[DFT-r2SCAN] SrEuU2O8 in R-3m: mean atomic volume = 13.5 A^3/atom
[r2SCAN+rVV10] monoclinic KNiO₂ in No. 10: mean atomic volume = 12.0 A^3/atom